DFT results

Q: What does r2SCAN give for Ta substituting for Ti (site 2 of 2) in WTi3C4 (R-3m) (1 in 12)?
A: The substitutional energy is 0.28 eV.

Q: What does MACE-MPA-0 (machine-learned potential) give for P$_\text{Si}$ in Ge$_{2}$SiC (P-4m2) (sublattice concentration 1/8)?
A: The substitutional energy is -0.35 eV.